Calculated properties

| Crystal | Case | Theory | Remark | Result |
|---|---|---|---|---|
| a-SiO$_{2}$ with an OH site density of 4.1 sites/nm² | reaction [C4H7O2]* + Mo(CO)6 → [C4H7O2]Mo(CO)5* + CO at a full inhibitor layer of butanoic acid (bound by nPrCOOH + OH* → C4H7O2* + H2O; 3.4 per nm²), lateral cell area 1.45 nm², under 10 Pa of gas | transition-state theory on rev-vdW-DF2//r2SCAN+rVV10 | not checked against measurements; an unconfirmed saddle; one patch of a glass that a learned potential made; the separated products may be too high; the slab has a lower form; with estimated vibrations | log10(net TOF / s⁻¹) at 150 °C, without competing reactions -7.2; log10(net TOF / s⁻¹) at 250 °C, without competing reactions -5.8; log10(net TOF / s⁻¹) at 350 °C, without competing reactions -4.8 |
| h-BN-like Ga$_{0.75}$Sc$_{0.25}$N with 8.33% Gd substitution on the cation sublattice, layers constrained to be planar | zero stress, one Ga$_{32}$Sc$_{12}$Gd$_{4}$N$_{48}$ special quasirandom structure (SQS) | PBEsol | not checked against measurements | energy referenced to the wurtzite polymorph 207.4 meV per formula unit |
| elementary step CH$_{3}$C(C)CHC(CH$_{3}$)CHO* + * → CH$_{3}$C(C)CHC(CH$_{3}$)CO* + H* on Ru(0001) | - | rev-vdW-DF2 | this method missed its lab check | forward barrier E$_{a}$,fwd, referenced to the adsorbed reactant 0.13 eV |
| Ti2Ni-type Hf$_{2}$Rh | DFT-r2SCAN optimised crystal structure | r2SCAN | - | areal ballistic conductance for transport normal to the (001) plane 0.306 ×10¹⁵ S/m²; areal ballistic conductance for transport normal to the (110) plane 0.336 ×10¹⁵ S/m²; areal ballistic conductance for transport normal to the (111) plane 0.349 ×10¹⁵ S/m² |